DFT results

[rev-vdW-DF2] ordered Sn₀.₈₇₅Si₀.₁₂₅C (P3m1): formation energy = 1.00 eV/atom
[PBE] Sr2ZnBi2 (Ibam), -1.2% uniaxial strain along [001]: density of states within about 0.2 eV of the Fermi level = 0.079 states/eV per atom, energy relative to the unstrained cell = 0.797 meV/atom, uniaxial stress, positive in tension = -0.598 GPa
[LAK] HfS2 (P63mc): calculated band gap = 1.52 eV [measured: HfS2 (phase not stated): band gap 2.0 eV (bulk)]
[PBE0@PBE] Al2GeSiO7 (Cm): calculated smallest direct gap = 6.361 eV
[PBEsol0] Ga₃AsSb₂ (I4̄m2), uniaxially strained by +2.4% along [001]: calculated band gap = 1.19 eV
[LDA] rubidium mercury fluoride (Rb₂HgF₄) (I4/mmm): calculated smallest direct gap = 3.475 eV
[PBEsol] Bi₂Te₂Se, nanosheet, both in-plane lattice constants changed by -0.8%: electron effective mass = 0.09 m_e
[LAK] ScGaGeO (R-3m), on the lattice of ScAlGeO: density of states within about 0.2 eV of the Fermi level = 0.095 states/eV per atom
[HSE06@PBE] indium monosulfide (InS), nanosheet, constrained to the InSe lattice: calculated smallest direct gap = 2.088 eV
[PBE] Mn2Ni2N (Cmmm), at 12 GPa: calculated band gap = 0.00 eV
[MACE-MPA-0 (machine-learned potential)] Cu₂AsCl (P3m1) (remark: without LO-TO splitting): highest zone-center phonon = 240 cm-1
[PBEsol] lanthanum titanium iron oxide (La₃Ti₂FeO₉) (P4/mmm): density of states within about 0.4 eV of the Fermi level = 0.414 states/eV per atom, spin polarisation near the Fermi level = -24.05 %